Relaxed structures from a DFT study of interstitial N at the prismatic ⟨a⟩ edge dislocation in Zr (P63/mmc)

They can include metastable forms and reference structures, such as a clean host or a free molecule. Learned potentials proposed many of the starting structures, and made any amorphous part.

The defect in the dipole's cell (NZr648), relaxed in PBEsol with the first 422 atoms held:
649
Lattice="42.8226 0 0 1.4974 33.2304 0 0 0 10.2462" pbc="T T T"
Zr 32.232 1.549 0.002
Zr 25.672 1.623 0.001
Zr 28.947 1.563 0.002
Zr 35.514 1.585 0.002
Zr 22.397 1.718 0.001
Zr 38.797 1.658 0.001
Zr 19.105 1.843 0.001
Zr 42.098 1.768 0.001
Zr 2.595 1.905 0.001
Zr 5.899 1.98 0.001
Zr 9.207 1.999 0
Zr 12.515 1.992 0
Zr 15.815 1.95 0.001
Zr 27.325 4.314 0.002
Zr 30.59 4.271 0.002
Zr 33.858 4.281 0.002
Zr 37.131 4.336 0.002
Zr 24.057 4.397 0.002
Zr 40.414 4.427 0.001
Zr 20.778 4.509 0.001
Zr 0.894 4.551 0.001
Zr 17.471 4.646 0.001
Zr 4.231 4.682 0.001
Zr 7.544 4.727 0
Zr 10.853 4.735 0
Zr 14.162 4.714 0.001
Zr 28.981 7.032 0.002
Zr 32.212 7.011 0.002
Zr 35.45 7.041 0.002
Zr 25.745 7.098 0.002
Zr 38.702 7.116 0.001
Zr 22.488 7.199 0.002
Zr 41.988 7.227 0.001
Zr 19.185 7.325 0.002
Zr 2.51 7.369 0
Zr 5.886 7.537 -0.001
Zr 15.815 7.493 0.002
Zr 9.193 7.571 0
Zr 12.492 7.559 0
Zr 27.467 9.833 0.002
Zr 30.615 9.784 0.002
Zr 33.768 9.786 0.002
Zr 36.917 9.84 0.002
Zr 24.33 9.92 0.002
Zr 21.213 10.041 0.002
Zr 18.153 10.219 0.001
Zr 3.355 10.304 0
Zr 6.324 10.525 0
Zr 15.158 10.459 0
Zr 9.267 10.57 -0.001
Zr 12.204 10.558 0.001
Zr 29.077 12.608 0.002
Zr 32.178 12.577 0.002
Zr 25.98 12.685 0.002
Zr 22.896 12.801 0.002
Zr 19.847 12.976 0.001
Zr 16.818 13.181 0.001
Zr 7.727 13.33 0
Zr 10.751 13.344 0
Zr 13.777 13.309 0.001
Zr 27.572 15.465 0.002
Zr 24.507 15.57 0.001
Zr 21.46 15.733 0.001
Zr 18.414 15.911 0.001
Zr 15.351 16.044 0
Zr 12.281 16.124 0
Zr 26.093 18.335 0.001
Zr 23.054 18.491 0.001
Zr 19.999 18.65 0.001
Zr 16.923 18.771 0
Zr 10.747 18.906 0
Zr 13.839 18.861 0
Zr 27.659 21.09 0.001
Zr 24.653 21.218 0.001
Zr 21.606 21.376 0
Zr 18.519 21.497 0
Zr 12.302 21.647 0
Zr 15.416 21.59 0
Zr 26.25 23.966 0.001
Zr 23.232 24.093 0
Zr 20.145 24.205 0
Zr 17.028 24.303 0
Zr 13.888 24.37 0
Zr 25.383 26.79 0
Zr 28.746 26.793 0
Zr 22.065 26.892 0
Zr 18.805 26.991 0
Zr 12.341 27.111 0
Zr 15.57 27.069 0
Zr 27.112 29.431 0.001
Zr 30.425 29.421 0.002
Zr 23.828 29.511 0.001
Zr 20.538 29.638 0
Zr 17.263 29.738 0
Zr 10.717 29.817 0
Zr 13.992 29.8 0
Zr 28.782 32.109 0.001
Zr 32.086 32.084 0.002
Zr 25.501 32.178 0.001
Zr 22.217 32.285 0.001
Zr 18.929 32.405 0.001
Zr 5.774 32.464 0.001
Zr 9.064 32.509 0
Zr 12.359 32.514 0
Zr 15.648 32.483 0.001
Zr 27.29 0.741 2.563
Zr 30.582 0.717 2.563
Zr 33.878 0.727 2.563
Zr 24.01 0.812 2.562
Zr 20.722 0.927 2.562
Zr 0.959 1.019 2.562
Zr 17.437 1.04 2.562
Zr 4.252 1.104 2.562
Zr 7.548 1.144 2.562
Zr 10.858 1.146 2.562
Zr 14.158 1.115 2.562
Zr 28.945 3.427 2.563
Zr 32.221 3.416 2.563
Zr 35.497 3.45 2.563
Zr 25.674 3.481 2.563
Zr 38.778 3.525 2.563
Zr 22.4 3.577 2.563
Zr 42.074 3.641 2.563
Zr 19.111 3.702 2.562
Zr 2.565 3.772 2.562
Zr 5.868 3.815 2.562
Zr 9.192 3.811 2.562
Zr 12.52 3.81 2.562
Zr 15.829 3.793 2.562
Zr 30.59 6.118 2.563
Zr 33.822 6.127 2.563
Zr 24.126 6.227 2.563
Zr 27.36 6.154 2.563
Zr 37.06 6.177 2.563
Zr 20.871 6.325 2.563
Zr 40.314 6.259 2.563
Zr 0.78 6.364 2.562
Zr 4.149 6.444 2.561
Zr 7.514 6.436 2.561
Zr 10.855 6.436 2.562
Zr 14.204 6.439 2.563
Zr 17.565 6.43 2.563
Zr 32.183 8.837 2.564
Zr 25.886 8.916 2.563
Zr 29.029 8.854 2.564
Zr 35.339 8.866 2.564
Zr 38.481 8.937 2.563
Zr 22.765 9.011 2.563
Zr 41.598 9.038 2.562
Zr 19.672 9.122 2.563
Zr 1.852 9.156 2.561
Zr 7.788 9.242 2.561
Zr 10.742 9.245 2.56
Zr 13.693 9.245 2.559
Zr 4.849 9.253 2.56
Zr 16.643 9.253 2.563
Zr 27.494 11.63 2.563
Zr 30.61 11.58 2.564
Zr 33.733 11.583 2.563
Zr 24.39 11.719 2.563
Zr 21.299 11.835 2.563
Zr 18.245 11.991 2.562
Zr 6.252 12.135 2.561
Zr 9.245 12.12 2.561
Zr 12.247 12.128 2.562
Zr 15.234 12.129 2.562
Zr 25.983 14.445 2.563
Zr 29.068 14.361 2.563
Zr 22.905 14.56 2.562
Zr 19.847 14.716 2.562
Zr 16.806 14.877 2.562
Zr 10.741 14.984 2.562
Zr 13.764 14.97 2.562
Zr 27.554 17.172 2.563
Zr 24.488 17.296 2.563
Zr 21.44 17.472 2.562
Zr 18.396 17.64 2.562
Zr 12.265 17.821 2.561
Zr 15.333 17.754 2.562
Zr 26.08 20.024 2.562
Zr 23.052 20.226 2.562
Zr 20.008 20.408 2.561
Zr 16.929 20.532 2.562
Zr 13.832 20.615 2.561
Zr 27.732 22.744 2.562
Zr 24.744 22.982 2.562
Zr 21.695 23.168 2.561
Zr 18.584 23.295 2.561
Zr 12.303 23.443 2.561
Zr 15.45 23.387 2.561
Zr 27.134 25.717 2.561
Zr 23.76 25.888 2.561
Zr 20.449 26.014 2.561
Zr 17.187 26.119 2.561
Zr 10.718 26.221 2.562
Zr 13.95 26.192 2.561
Zr 28.781 28.512 2.563
Zr 25.473 28.568 2.562
Zr 22.161 28.705 2.562
Zr 18.88 28.819 2.561
Zr 15.611 28.906 2.561
Zr 9.079 28.956 2.562
Zr 12.346 28.957 2.561
Zr 30.427 31.237 2.563
Zr 27.125 31.271 2.563
Zr 23.836 31.37 2.562
Zr 20.542 31.496 2.562
Zr 17.265 31.596 2.562
Zr 7.425 31.656 2.562
Zr 10.708 31.683 2.562
Zr 13.991 31.662 2.562
Zr 32.232 1.549 5.125
Zr 25.672 1.623 5.125
Zr 28.947 1.563 5.125
Zr 35.515 1.585 5.125
Zr 22.397 1.718 5.124
Zr 38.797 1.658 5.125
Zr 19.105 1.843 5.124
Zr 42.098 1.768 5.124
Zr 2.595 1.905 5.124
Zr 5.899 1.98 5.124
Zr 9.207 1.999 5.123
Zr 12.515 1.992 5.123
Zr 15.815 1.95 5.124
Zr 27.325 4.314 5.125
Zr 30.59 4.271 5.125
Zr 33.857 4.28 5.125
Zr 37.131 4.336 5.125
Zr 24.057 4.397 5.125
Zr 40.414 4.427 5.124
Zr 20.778 4.509 5.124
Zr 0.894 4.551 5.124
Zr 17.471 4.646 5.124
Zr 4.231 4.682 5.124
Zr 7.544 4.728 5.123
Zr 10.853 4.735 5.123
Zr 14.162 4.714 5.124
Zr 28.981 7.032 5.125
Zr 32.212 7.011 5.125
Zr 35.45 7.041 5.125
Zr 25.745 7.098 5.125
Zr 38.702 7.116 5.125
Zr 22.489 7.199 5.125
Zr 41.988 7.227 5.124
Zr 19.185 7.325 5.125
Zr 2.51 7.369 5.123
Zr 5.886 7.537 5.122
Zr 15.815 7.493 5.125
Zr 9.193 7.571 5.123
Zr 12.492 7.559 5.123
Zr 27.467 9.833 5.125
Zr 30.615 9.784 5.125
Zr 33.768 9.786 5.125
Zr 36.917 9.84 5.125
Zr 24.33 9.92 5.125
Zr 21.213 10.041 5.125
Zr 18.153 10.219 5.124
Zr 3.355 10.304 5.123
Zr 6.324 10.525 5.123
Zr 15.158 10.459 5.123
Zr 9.267 10.57 5.123
Zr 12.204 10.558 5.124
Zr 29.077 12.608 5.125
Zr 32.178 12.577 5.125
Zr 25.98 12.685 5.125
Zr 22.896 12.801 5.125
Zr 19.847 12.975 5.125
Zr 16.818 13.181 5.124
Zr 7.727 13.33 5.123
Zr 10.75 13.344 5.123
Zr 13.776 13.309 5.124
Zr 27.572 15.465 5.125
Zr 24.507 15.57 5.124
Zr 21.46 15.733 5.124
Zr 18.414 15.911 5.124
Zr 15.351 16.044 5.124
Zr 12.281 16.124 5.123
Zr 26.093 18.335 5.124
Zr 23.054 18.491 5.124
Zr 19.999 18.65 5.124
Zr 16.923 18.771 5.124
Zr 10.747 18.906 5.123
Zr 13.839 18.861 5.123
Zr 27.658 21.09 5.124
Zr 24.653 21.218 5.124
Zr 21.606 21.376 5.123
Zr 18.519 21.497 5.123
Zr 12.302 21.647 5.123
Zr 15.416 21.59 5.123
Zr 26.25 23.966 5.124
Zr 23.232 24.093 5.123
Zr 20.145 24.205 5.123
Zr 17.028 24.303 5.123
Zr 13.888 24.37 5.123
Zr 25.383 26.79 5.123
Zr 28.746 26.793 5.123
Zr 22.065 26.892 5.123
Zr 18.805 26.991 5.123
Zr 12.341 27.111 5.123
Zr 15.57 27.069 5.123
Zr 27.111 29.431 5.124
Zr 30.425 29.421 5.125
Zr 23.828 29.511 5.124
Zr 20.538 29.638 5.123
Zr 17.263 29.738 5.123
Zr 10.717 29.817 5.123
Zr 13.992 29.8 5.123
Zr 28.782 32.109 5.125
Zr 32.086 32.084 5.125
Zr 25.501 32.178 5.124
Zr 22.217 32.285 5.124
Zr 18.929 32.405 5.124
Zr 5.774 32.464 5.124
Zr 9.064 32.509 5.124
Zr 12.359 32.514 5.123
Zr 15.648 32.483 5.124
Zr 27.29 0.741 7.686
Zr 30.582 0.717 7.686
Zr 33.878 0.727 7.686
Zr 24.01 0.812 7.685
Zr 20.722 0.927 7.685
Zr 0.959 1.019 7.685
Zr 17.437 1.04 7.685
Zr 4.252 1.104 7.685
Zr 7.547 1.144 7.685
Zr 10.857 1.146 7.685
Zr 14.158 1.115 7.685
Zr 28.945 3.427 7.686
Zr 32.221 3.416 7.686
Zr 35.497 3.45 7.686
Zr 25.674 3.481 7.686
Zr 38.778 3.526 7.686
Zr 22.4 3.577 7.686
Zr 42.074 3.641 7.686
Zr 19.111 3.702 7.685
Zr 2.565 3.772 7.686
Zr 5.868 3.815 7.685
Zr 9.192 3.811 7.685
Zr 12.52 3.81 7.685
Zr 15.829 3.793 7.685
Zr 30.59 6.118 7.686
Zr 33.822 6.127 7.686
Zr 24.126 6.227 7.686
Zr 27.36 6.154 7.686
Zr 37.06 6.177 7.686
Zr 20.871 6.325 7.686
Zr 40.314 6.259 7.686
Zr 0.78 6.364 7.685
Zr 4.149 6.444 7.684
Zr 7.513 6.436 7.684
Zr 10.855 6.436 7.685
Zr 14.203 6.439 7.686
Zr 17.565 6.43 7.686
Zr 32.183 8.837 7.687
Zr 25.886 8.916 7.686
Zr 29.029 8.854 7.687
Zr 35.339 8.866 7.687
Zr 38.481 8.937 7.686
Zr 22.765 9.011 7.686
Zr 41.598 9.038 7.685
Zr 19.672 9.122 7.686
Zr 1.852 9.156 7.684
Zr 7.788 9.242 7.684
Zr 10.742 9.245 7.683
Zr 13.693 9.245 7.682
Zr 4.849 9.253 7.683
Zr 16.643 9.253 7.686
Zr 27.495 11.63 7.686
Zr 30.61 11.58 7.687
Zr 33.733 11.583 7.687
Zr 24.39 11.719 7.686
Zr 21.299 11.835 7.686
Zr 18.245 11.991 7.685
Zr 6.252 12.135 7.684
Zr 9.245 12.12 7.684
Zr 12.247 12.129 7.685
Zr 15.234 12.129 7.685
Zr 25.983 14.445 7.686
Zr 29.068 14.36 7.687
Zr 22.905 14.56 7.686
Zr 19.847 14.716 7.685
Zr 16.806 14.877 7.685
Zr 10.741 14.984 7.685
Zr 13.764 14.969 7.685
Zr 27.554 17.172 7.686
Zr 24.488 17.296 7.686
Zr 21.44 17.472 7.685
Zr 18.396 17.64 7.685
Zr 12.265 17.821 7.684
Zr 15.333 17.754 7.685
Zr 26.08 20.024 7.685
Zr 23.052 20.226 7.685
Zr 20.008 20.408 7.684
Zr 16.929 20.532 7.684
Zr 13.832 20.615 7.684
Zr 27.732 22.744 7.686
Zr 24.745 22.982 7.685
Zr 21.695 23.168 7.684
Zr 18.584 23.295 7.684
Zr 12.303 23.443 7.684
Zr 15.45 23.387 7.684
Zr 27.134 25.717 7.684
Zr 23.76 25.888 7.684
Zr 20.449 26.014 7.684
Zr 17.187 26.119 7.684
Zr 10.719 26.221 7.684
Zr 13.95 26.192 7.684
Zr 28.781 28.512 7.686
Zr 25.473 28.568 7.685
Zr 22.161 28.705 7.685
Zr 18.88 28.819 7.685
Zr 15.611 28.906 7.684
Zr 9.079 28.956 7.684
Zr 12.346 28.957 7.685
Zr 30.427 31.237 7.686
Zr 27.125 31.271 7.686
Zr 23.836 31.37 7.685
Zr 20.542 31.496 7.685
Zr 17.265 31.596 7.685
Zr 7.425 31.656 7.685
Zr 10.708 31.683 7.685
Zr 13.991 31.662 7.685
Zr 40.05 9.936 0.001
Zr 43.151 10.082 0
Zr 35.278 12.607 0.002
Zr 38.372 12.694 0.001
Zr 41.447 12.828 0.002
Zr 1.66 13.036 0
Zr 4.688 13.234 0
Zr 30.637 15.403 0.002
Zr 33.691 15.401 0.003
Zr 36.756 15.469 0.006
Zr 42.86 15.764 0.003
Zr 3.087 15.954 0.005
Zr 6.156 16.075 0.001
Zr 9.222 16.134 0.001
Zr 32.149 18.241 0.003
Zr 35.161 18.25 0.007
Zr 29.134 18.255 0.002
Zr 38.207 18.337 0.01
Zr 41.248 18.488 0.007
Zr 1.49 18.667 0.006
Zr 4.572 18.795 0.007
Zr 7.657 18.879 0
Zr 30.64 21.107 0.008
Zr 33.636 21.105 0
Zr 36.6 21.07 0.002
Zr 39.616 21.265 0.031
Zr 42.702 21.417 0.029
Zr 2.977 21.501 0.004
Zr 6.066 21.604 0.004
Zr 9.183 21.654 0.001
Zr 29.187 23.989 0.002
Zr 35.068 23.993 0.023
Zr 37.977 23.989 0.002
Zr 1.33 24.243 0.012
Zr 4.446 24.314 0.001
Zr 10.737 24.396 0
Zr 32.096 26.797 0.001
Zr 38.831 26.783 0.009
Zr 42.189 26.911 -0.001
Zr 5.881 27.07 0.001
Zr 9.113 27.11 0
Zr 33.76 29.417 0.001
Zr 37.086 29.413 0.002
Zr 40.383 29.479 -0.001
Zr 43.703 29.623 0.001
Zr 7.446 29.793 0
Zr 35.398 32.09 0.002
Zr 38.688 32.14 0.001
Zr 41.984 32.234 0.001
Zr 2.482 32.371 0
Zr 42.563 23.206 2.548
Zr 37.165 0.782 2.563
Zr 40.463 0.888 2.563
Zr 36.85 11.64 2.563
Zr 39.956 11.737 2.563
Zr 43.042 11.869 2.562
Zr 3.256 12.032 2.562
Zr 32.158 14.321 2.564
Zr 35.252 14.36 2.563
Zr 38.339 14.454 2.564
Zr 41.418 14.577 2.564
Zr 1.65 14.754 2.564
Zr 4.688 14.908 2.562
Zr 7.723 14.975 2.562
Zr 30.617 17.098 2.565
Zr 33.674 17.095 2.567
Zr 36.744 17.172 2.566
Zr 39.813 17.309 2.555
Zr 42.856 17.497 2.559
Zr 3.088 17.664 2.565
Zr 6.151 17.776 2.565
Zr 9.211 17.828 2.563
Zr 29.119 19.909 2.564
Zr 32.138 19.881 2.565
Zr 35.157 19.904 2.569
Zr 38.192 20.017 2.582
Zr 41.23 20.218 2.579
Zr 1.472 20.42 2.576
Zr 4.541 20.552 2.571
Zr 7.636 20.629 2.563
Zr 10.734 20.654 2.562
Zr 30.673 22.667 2.571
Zr 33.598 22.662 2.555
Zr 36.545 22.717 2.553
Zr 39.528 23.01 2.562
Zr 2.859 23.302 2.553
Zr 6.003 23.402 2.561
Zr 9.151 23.449 2.561
Zr 30.448 25.671 2.562
Zr 33.743 25.672 2.561
Zr 37.059 25.711 2.552
Zr 40.467 25.921 2.564
Zr 43.793 26.047 2.559
Zr 4.235 26.131 2.556
Zr 7.486 26.197 2.56
Zr 32.089 28.499 2.563
Zr 35.4 28.513 2.561
Zr 38.72 28.565 2.565
Zr 42.059 28.723 2.559
Zr 2.536 28.834 2.559
Zr 5.81 28.91 2.56
Zr 33.736 31.237 2.563
Zr 37.045 31.259 2.563
Zr 40.345 31.352 2.563
Zr 43.672 31.495 2.562
Zr 4.146 31.593 2.562
Zr 40.051 9.935 5.124
Zr 43.151 10.08 5.123
Zr 35.278 12.607 5.125
Zr 38.373 12.692 5.124
Zr 41.447 12.827 5.125
Zr 1.659 13.035 5.124
Zr 4.688 13.234 5.124
Zr 30.637 15.403 5.125
Zr 33.692 15.4 5.126
Zr 36.752 15.463 5.128
Zr 39.819 15.585 5.119
Zr 42.859 15.767 5.123
Zr 3.09 15.948 5.128
Zr 6.155 16.074 5.124
Zr 9.221 16.135 5.124
Zr 32.152 18.244 5.127
Zr 29.134 18.255 5.125
Zr 35.168 18.253 5.127
Zr 38.207 18.333 5.125
Zr 41.249 18.505 5.141
Zr 1.486 18.663 5.117
Zr 4.564 18.797 5.128
Zr 7.654 18.881 5.125
Zr 30.64 21.104 5.129
Zr 33.638 21.108 5.118
Zr 36.625 21.099 5.134
Zr 39.637 21.217 5.144
Zr 42.683 21.381 5.13
Zr 2.953 21.522 5.133
Zr 6.065 21.605 5.125
Zr 9.182 21.654 5.123
Zr 29.188 23.989 5.125
Zr 32.132 23.989 5.122
Zr 35.078 23.994 5.127
Zr 37.994 23.962 5.079
Zr 41.026 24.124 5.105
Zr 1.322 24.229 5.105
Zr 4.436 24.314 5.115
Zr 7.581 24.376 5.123
Zr 10.736 24.396 5.122
Zr 32.094 26.798 5.125
Zr 35.437 26.797 5.12
Zr 38.823 26.776 5.13
Zr 42.182 26.896 5.119
Zr 2.641 26.999 5.119
Zr 5.882 27.068 5.119
Zr 9.112 27.11 5.123
Zr 33.756 29.422 5.126
Zr 37.084 29.414 5.125
Zr 40.382 29.476 5.124
Zr 43.705 29.621 5.121
Zr 4.172 29.728 5.122
Zr 7.445 29.793 5.122
Zr 35.397 32.09 5.125
Zr 38.688 32.139 5.125
Zr 41.984 32.232 5.125
Zr 2.482 32.371 5.123
Zr 37.165 0.782 7.686
Zr 40.464 0.888 7.686
Zr 36.85 11.641 7.686
Zr 39.956 11.738 7.686
Zr 43.041 11.87 7.685
Zr 3.255 12.033 7.686
Zr 32.158 14.322 7.687
Zr 35.252 14.36 7.689
Zr 38.34 14.457 7.684
Zr 41.418 14.579 7.686
Zr 1.648 14.756 7.685
Zr 4.687 14.907 7.688
Zr 7.723 14.976 7.686
Zr 30.616 17.097 7.687
Zr 33.675 17.094 7.687
Zr 36.739 17.172 7.69
Zr 39.805 17.309 7.674
Zr 42.865 17.494 7.677
Zr 3.089 17.664 7.688
Zr 6.15 17.775 7.684
Zr 9.211 17.828 7.685
Zr 29.118 19.91 7.688
Zr 32.134 19.882 7.686
Zr 35.15 19.9 7.683
Zr 38.185 20.013 7.68
Zr 41.228 20.326 7.744
Zr 1.473 20.405 7.671
Zr 4.548 20.549 7.685
Zr 7.638 20.632 7.687
Zr 10.734 20.654 7.685
Zr 30.672 22.665 7.691
Zr 33.592 22.658 7.676
Zr 36.511 22.733 7.688
Zr 39.504 23.002 7.669
Zr 42.588 23.173 7.661
Zr 2.882 23.326 7.682
Zr 6.002 23.404 7.68
Zr 9.153 23.449 7.684
Zr 30.45 25.669 7.684
Zr 33.753 25.665 7.685
Zr 37.07 25.715 7.664
Zr 40.484 25.928 7.675
Zr 43.813 26.048 7.677
Zr 4.252 26.136 7.679
Zr 7.488 26.2 7.685
Zr 32.092 28.497 7.687
Zr 35.404 28.508 7.684
Zr 38.722 28.567 7.686
Zr 42.066 28.724 7.679
Zr 2.54 28.833 7.681
Zr 5.814 28.91 7.684
Zr 33.737 31.236 7.687
Zr 37.044 31.259 7.686
Zr 40.348 31.352 7.685
Zr 43.674 31.495 7.685
Zr 4.147 31.593 7.684
N 41.105 22.203 8.961
Zr 39.817 15.579 10.245
Zr 32.128 23.99 10.245
Zr 41.036 24.07 10.201
Zr 7.584 24.374 10.244
Zr 35.451 26.791 10.244
Zr 2.645 27.002 10.244
Zr 4.173 29.731 10.245
